bare β-Si3N4(0001), C atom (bonded to 3 H and N; C-N 1.49 Å) of intact adsorbed Hf(NEtMe)4, coverage 0.67 per nm² / PBEsol ΔSCF on r²SCAN+rVV10 geometries (remark: its lab check passed, but had no case like this; the surface is metastable, as it has a lower form; partly dissociated, with a bond stretched by over 18%) / core-level C 1s binding energy (from the vacuum level of the adsorbate-free surface, calibrated to one measured line): 290.40 eV
(101) face of alpha-cristobalite SiO2 with 2.4 O-bound trimethylsilyl groups and 2.4 OH groups per square nanometre, surface C atom (bonded to 3 H, and to C of the adsorbate; 1.0 Å below the adsorbate-free surface's top heavy atom) beside reacted CH2 (turned into C2H5 (with CH3 from the slab, on Si)), coverage = 0.61/nm2 / PBEsol ΔSCF on r²SCAN+rVV10 geometries (remark: its lab check passed, but had no case like this; one of several forms of this termination; other products may be lower) / core-level C 1s binding energy (from the vacuum level of the adsorbate-free surface, calibrated to one measured line): 289.38 eV
hydroxylated monoclinic HfO2(-111), with 2.3 terminal OH and 2.3 bridging OH per nm², C atom (bonded to 2 H, N and C; one of 2 alike) of intact adsorbed HNEt2, coverage 0.76 per nm² / r²SCAN ΔSCF on r²SCAN+rVV10 geometries (remark: its lab check passed, but had no case like this) / core-level C 1s binding energy (from the vacuum level of the adsorbate-free surface, calibrated to one measured line): 290.72 eV
clean (0001)-oriented α-Al2O3 surface, C atom (bonded to H, C and 2 Co, and to Al of the surface) of intact adsorbed dicobalt hexacarbonyl tert-butylacetylene, coverage = 0.73/nm2 / r²SCAN ΔSCF on r²SCAN+rVV10 geometries (remark: its lab check passed, but had no case like this; a bond of the surface opens) / core-level C 1s binding energy (from the vacuum level of the adsorbate-free surface, calibrated to one measured line): 290.25 eV